At the DFT-r2SCAN level, VLaCa2O6 in Cmc21 shows a density of 4.14 g/cc, an energy relative to the most stable decomposition products of -21 meV atom⁻¹ and a cohesive energy per atom of 6.26 eV atom⁻¹.